With r²SCAN, we obtain for Mn2IrGe [P4/mmm] an average DOS within approximately ±0.2 eV of the Fermi level of 0.410 states/eV per atom, an average Fermi velocity of 4.487 10⁵ m/s, an electron spin polarization in an energy window around EF of -31.96 % and a maximum local spin moment of 3.706 Bohr magnetons.

Calculations on trigonal InAuNiSn [P3m1, no. 156] (+0.75% biaxial strain in the (11-20) plane) with GGA-PBEsol yield an average DOS within approximately ±0.2 eV of the Fermi level of 0.515 states/eV per atom, an average Fermi velocity of 7.448 10⁵ m/s, an intraband plasma frequency ωp (isotropic average) of 6.930 eV, a mean ρ0 × λ over crystal directions of 9.014 10⁻¹⁶ Ω m² and a mean in-plane stress σ∥ (positive = tensile) of 0.979 GPa.

With GGA-PBEsol, we obtain for rock salt zirconium mononitride [Fm-3m, no. 225] (-2.4% biaxial strain in the (111) plane) an average DOS within approximately ±0.2 eV of the Fermi level of 0.311 states/eV per atom, an average Fermi velocity of 10.21 10⁵ m/s and a mean in-plane stress σ∥ (positive = tensile) of -11.36 GPa.

Calculations on tetragonal Ta4CoP [I422, no. 97] with GGA-PBEsol yield an average DOS within approximately ±0.2 eV of the Fermi level of 0.549 states/eV per atom, a G_Hill of 138.0 GPa, a Young's modulus (Voigt–Reuss–Hill average) of 349.4 GPa, a second-order elastic constant C11 of 423.7 GPa, a second-order elastic constant C12 of 173.3 GPa and a second-order elastic constant C13 of 153.2 GPa.

With optB88-vdW, we obtain for tetragonal Ta2Si3C4Ge [I-4m2, no. 119] (-4.5% biaxial strain in the (110) plane) an average DOS within approximately ±0.2 eV of the Fermi level of 0.540 states/eV per atom.

With optB88-vdW, we obtain for orthorhombic AlRuGa [Cmcm, no. 63] (remark: doubtful: the average over energy may be far from the value at the Fermi level itself, and can even change the other way) an average DOS within approximately ±0.2 eV of the Fermi level of 0.223 states/eV per atom.

Calculations on tetragonal Zr3In2Al [P4/mmm, no. 123] with HSE yield an average DOS within approximately ±0.2 eV of the Fermi level of 0.510 states/eV per atom.

Calculations on cubic IrRe3 [Pm-3m, no. 221] with r2SCAN-L yield an average DOS within approximately ±0.2 eV of the Fermi level of 0.776 states/eV per atom and an average Fermi velocity of 5.352 10⁵ m/s.

Calculations on tetragonal Cd3IrAu2 [P4/mmm, no. 123] with HSE yield an average DOS within approximately ±0.2 eV of the Fermi level of 0.285 states/eV per atom.

Calculations on YCo2Ge2 [I4/mmm] with HSE yield an average DOS within approximately ±0.2 eV of the Fermi level of 0.236 states/eV per atom.

With rev-vdW-DF2, we obtain for tetragonal BaCd3Te4 [P4/mmm, no. 123] an average DOS within approximately ±0.2 eV of the Fermi level of 0.460 states/eV per atom.

Calculations on SrAgSi3 [I4mm] (on the lattice of SrAgGe3) with WC yield an average DOS within approximately ±0.2 eV of the Fermi level of 0.277 states/eV per atom.

Calculations on cubic TaNbAl4 [F-43m, no. 216] with WC yield an average DOS within approximately ±0.2 eV of the Fermi level of 0.659 states/eV per atom.

Calculations on MoIr2CuAl4 [P4mm] with HSE yield an average DOS within approximately ±0.2 eV of the Fermi level of 0.250 states/eV per atom, an electron spin polarization in an energy window around EF of 40.92 % and a maximum local spin moment of 1.157 Bohr magnetons.

With HSE, we obtain for orthorhombic Ag5Pt [Cmmm, no. 65] (on the lattice of Rh5Pt) an average DOS within approximately ±0.2 eV of the Fermi level of 0.187 states/eV per atom.

Calculations on SnGe5 [Imm2] (+4.5% biaxial strain in the (010) plane, other dimensions held) with rSCAN yield an average DOS within approximately ±0.2 eV of the Fermi level of 0.048 states/eV per atom.

With HSE, we obtain for trigonal LaScPt2Ge2 [P-3m1, no. 164] an average DOS within approximately ±0.2 eV of the Fermi level of 0.254 states/eV per atom, a G_Hill of 57.82 GPa, a Young's modulus (Voigt–Reuss–Hill average) of 150.0 GPa, a second-order elastic constant C11 of 247.9 GPa, a second-order elastic constant C12 of 121.3 GPa and a second-order elastic constant C13 of 59.44 GPa.

With HSEsol+SOC, we obtain for orthorhombic BaAsF [Cmcm, no. 63] (+2% biaxial strain in the (001) plane) (remark: doubtful) an average DOS within approximately ±0.2 eV of the Fermi level of 0.163 states/eV per atom.

With AM05+SOC, we obtain for hexagonal MgLaCu2 [P63/mmc, no. 194] an average DOS within approximately ±0.2 eV of the Fermi level of 0.747 states/eV per atom.

Calculations on tetragonal NiCuSn4 [P4/mmm, no. 123] (+1.2% shear strain between [110] and [001]) with HSE12s yield an average DOS within approximately ±0.2 eV of the Fermi level of 0.342 states/eV per atom, an elastic strain energy of 0.271 meV atom⁻¹ and a shear stress σs of 0.308 GPa.

Calculations on tetragonal InHf2Ti [P4/mmm, no. 123] with GGA-PBEsol yield an average DOS within approximately ±0.2 eV of the Fermi level of 0.958 states/eV per atom and an average Fermi velocity of 2.966 10⁵ m/s.

Calculations on PtCuGa [P63/mmc] with TASK yield an average DOS within approximately ±0.2 eV of the Fermi level of 0.259 states/eV per atom.

With GGA-PBEsol, we obtain for tetragonal Cu2Al3 [I4/mmm, no. 139] an average DOS within approximately ±0.2 eV of the Fermi level of 0.343 states/eV per atom, an intraband plasma frequency ωp (isotropic average) of 8.668 eV, a Drude plasma frequency for light polarized in the basal plane of 8.802 eV, a bare c-axis plasma frequency ωp,c of 8.394 eV, a mean ρ0 × λ over crystal directions of 7.322 10⁻¹⁶ Ω m² and a bulk resistivity × MFP, basal plane of 7.144 10⁻¹⁶ Ω m².

With HSE, we obtain for TiAu2 [I4/mmm] (+2.4% biaxial strain in the (100) plane, other dimensions held) an average DOS within approximately ±0.2 eV of the Fermi level of 0.329 states/eV per atom, an electron spin polarization in an energy window around EF of 24.26 %, a maximum local spin moment of 0.886 Bohr magnetons, an elastic strain energy of 15.50 meV atom⁻¹ and a mean in-plane stress σ∥ (positive = tensile) of 5.683 GPa.

With HSE, we obtain for hexagonal VRu3 [P63/mmc, no. 194] an average DOS within approximately ±0.2 eV of the Fermi level of 1.068 states/eV per atom.

With N12-SX, we obtain for hexagonal Ca3Mg3Zn2 [P-62m, no. 189] an average DOS within approximately ±0.2 eV of the Fermi level of 0.506 states/eV per atom.

With PBEsol+D3(BJ), we obtain for monoclinic Au3CuAg2 [C2/m, no. 12] (+3% uniaxial strain along [010], other dimensions held) an average DOS within approximately ±0.2 eV of the Fermi level of 0.283 states/eV per atom.

Calculations on orthorhombic Zr4N [Cmmm, no. 65] with HSE yield an average DOS within approximately ±0.2 eV of the Fermi level of 0.336 states/eV per atom.

With optB88-vdW, we obtain for orthorhombic Ta5Pt [Cmmm, no. 65] an average DOS within approximately ±0.2 eV of the Fermi level of 0.785 states/eV per atom.

With LDA, we obtain for rhombohedral Ni4Au [R-3m, no. 166] (at 2 GPa) an average DOS within approximately ±0.2 eV of the Fermi level of 1.635 states/eV per atom, an electron spin polarization in an energy window around EF of -75.63 % and a maximum local spin moment of 0.626 Bohr magnetons.

With MVS, we obtain for hexagonal Ga2Sb [P63/mmc, no. 194] (+2.4% uniaxial strain along [0001]) an average DOS within approximately ±0.2 eV of the Fermi level of 0.343 states/eV per atom.

Calculations on hexagonal TiGe2 (titanium digermanide) [P6222, no. 180] with HSE yield an average DOS within approximately ±0.2 eV of the Fermi level of 0.358 states/eV per atom.